CoGa2 (Cmcm), (001) surface, 12.1 Å film
functional: HISS
remark: doubtful: it includes the strain energy of another functional's geometry
surface energy: 1.48 J/m^2